When tetragonal Sn₆Co₄Y in I4̄2m, no. 121 is calculated with r2SCAN, the E_form is -0.15 eV per atom.
When rhombohedral V₂MgSr₂O₈ in R3̄m, no. 166 is calculated with PBEsol, the E_form is -2.72 eV per atom.
We ran r2SCAN on Ca3SiO in Imma and found that its E_form is -1.64 eV per atom.
We ran HSE06 on orthorhombic InPdSr in Pnma, no. 62 (remark: doubtful: it includes the strain energy of another functional's geometry) and found that its E_form is -0.76 eV per atom.
When trigonal Co₇Rh₂Ru₃ in P3m1, no. 156 is calculated with MACE-MPA-0 (machine-learned potential), the E_form is 0.10 eV per atom.
When monoclinic Sr₂MgCd₃Sb₂Bi₂ in Cm, no. 8 is calculated with PET-OMat-S (machine-learned potential), the E_form is -0.48 eV per atom.
We ran PBEsol on monoclinic CdZn₃S₄ in Pm, no. 6 and found that its E_form is -0.75 eV per atom.
When monoclinic Fe₄Nb₂Zr₂As₃P in Pm, no. 6 is calculated with HSE06 (remark: doubtful: it includes the strain energy of another functional's geometry), the E_form is -0.37 eV per atom.